First-principles data

The Ar interstitial in monoclinic gallium(III) oxide (using elemental reference phases for the atomic chemical potentials) was studied in r²SCAN with HSE06 band edges (remark: a lower state may be missing; not checked against measurements), where its E_form (EF at midgap) equals 6.66 eV and its favoured charge state with the Fermi energy at the middle of the band gap equals 0.00 e.
Sn-substitutional Ga in freestanding ML 1T-SnS₂ was studied in rev-vdW-DF2 (remark: its spin or shape changed in this method; not checked against measurements), where its q = 0 formation energy w.r.t. solid Ga and α-Sn equals 1.00 eV.
Within r2SCAN, layered hexagonal (held flat) GaN with B on 16.7% of the cation sites (clamped to the wurtzite phase's (0001) plane at -3% biaxial strain, one quasi-random Ga40B8N48 cell) (remark: the same calculation in HSE06 missed its lab check) is found to have a calculated band gap (counting any defect levels) of 2.38 eV.
Within PBEsol, B2 AlSc in Pm-3m, No. 221 (crystal structure from r2SCAN) is found to have an average Fermi velocity of 4.98 ×10⁵ m/s.
Within ωB97M(2)//PBE0-D3(BJ), the gas-phase reaction Si(OMe)3(OtBu) → Si(OMe)3 + OtBu (remark: not checked against measurements) is found to have a BDE at 298 K of 529.5 kJ mol⁻¹.
Within LAK on r²SCAN geometries, an In atom (with a share of the trapped electrons; neighbours O at 2.18, 2.20, 2.26 and 2.36 Å; nearest metal Zn at 2.68 Å; 3.21 Å from the defect) at interstitial H (charge -1; as a hydroxyl; nearest metals Zn at 2.5 Å, Zn at 2.5 Å, Zn at 2.7 Å, In at 2.9 Å and Zn at 3.1 Å) in amorphous oxide of In and Zn in the atomic ratio 1:2 (remark: such values missed their lab check, which had only other elements; a learned potential made the glass; it may ionize in a larger cell; metals trap two of the electrons, and in HSE06 such forms are almost never as stable as charge +1; includes a lasting rearrangement of the glass) is found to have a ¹¹⁵In C_Q of -257 MHz and an electric-field-gradient (EFG) asymmetry η of 0.25.
Within r²SCAN+rVV10, an unsupported 6-cation-layer HfO₂ (001) slab cleaved from the tetragonal P42/nmc phase (HF adsorbed on both surfaces at 1 per 25 Å² each, indexed to lattice parameters 3.6, 3.6 and 5.2 Å) (remark: not checked against measurements; the film left that phase as it relaxed, and what it became depends on the search; sensitive to the arrangement of H) is found to have an average metal–fluorine bond distance for F bonded to 2 cations on the side with the lower vacuum level of 2.11 Å, a mean Bader charge on F atoms coordinated by 2 cations on the lower-vacuum-level face of -0.75 e, an average metal–oxygen bond distance for O bonded to 2 cations on the side with the lower vacuum level of 1.99 Å, a mean Bader charge on O atoms coordinated by 2 cations on the lower-vacuum-level face of -1.26 e, an average metal–oxygen bond distance for O bonded to 3 cations on the side with the lower vacuum level of 2.08 Å and a mean Bader charge on O atoms coordinated by 3 cations on the lower-vacuum-level face of -1.31 e.
the gas-phase reaction B(OiPr)3 → BH(OiPr)2 + Me2CO was studied in r²SCAN-D4//PBE0-D3(BJ) (remark: not checked against measurements), where its one-step activation enthalpy at 298 K equals 259.4 kJ mol⁻¹.